DFT results

[TASK] B on Si's site near the interface of SiO2 on the polar faces of 4H-SiC, 1.5 Å into the 4H-SiC from interface 2, the C face, (000-1), of 4H-SiC against SiO2, at a site bonded to 4 C (remark: one site in one model; the same calculation in HSE06 missed its lab check): E_t − E_v (+1/0), 4H-SiC = 0.44 eV, E_t − E_v (0/-1), 4H-SiC = 0.67 eV